| Formula | Symmetry | System | Method | Remark | Calculated band gap [eV] | observed |
|---|---|---|---|---|---|---|
| orthorhombic WAu | Cmme | - | r2SCAN | - | 0.00 | - |
| NbMoSi4 | C2/m | - | vdW-DF-C09 | - | 0.00 | - |
| tetragonal Cs2PtF4Cl2 | I4/mmm | ε = +2% along [001], all other strain components zero | PBEsol | - | 2.07 | - |
| monoclinic SrInClBr2 | P21/m | under biaxial strain of -2.4% in the (001) plane | HSE12s | - | 3.46 | - |
| trigonal Ti6O | P-31m | -2% [11-20] uniaxial strain | HSE06 | - | 0.00 | - |
| tetragonal Al3PAs2 | I-4m2 | - | evGW@r²SCAN | - | 2.42 | - |
| 211 MAX phase vanadium aluminum carbide | - | under biaxial strain of -0.5% in the (10-10) plane | vdW-DF-cx | - | 0.00 | unstrained V2AlC (MAX phase, P63/mmc): band gap 0 eV (a metal, no gap) |
| CaPt3P | P4mm | - | vdW-DF2 | - | 0.00 | CaPt3P (antiperovskite-based tetragonal, P4/nmm): band gap 0 eV (a metal, no gap) |
| monoclinic In3GaAlP5 | Cm | - | vdW-DF3-opt2 | - | 0.99 | - |
| tetragonal HfScTi2P2 | P4mm | - | HSEsol | - | 0.00 | - |
| RuMn | R-3m | - | r²SCAN+rVV10 | not the ground state; doubtful | 0.00 | - |
| Rb2PdOSe | Imm2 | - | RS-DDH | - | 2.64 | - |
| trigonal InScAl6N8 | P3m1 | - | r2SCAN | - | 1.91 | - |
| orthorhombic La2Ni3PdAs4 | C222 | - | r2SCAN | - | 0.00 | - |
| tetragonal TiCuGe | P4/nmm | - | HSE06 | - | 0.00 | - |
| CoNi3 | R-3m | +2.4% biaxial strain in the (0001) plane | HISS | doubtful: it relaxed to a cell whose proportions differ from the given one's by over 8% | 0.00 | - |